According to r2SCAN, ZrCu5Sb (space group P4/mmm) has a formation energy of 0.2 eV per atom.